First-principles data

PBEsol run on TiAs (No. 194), +4.5% uniaxial strain along [11-20], other dimensions held finished: electron-phonon coupling constant λ = 0.191, electrons' mean free path at 300 K = 6.408 nm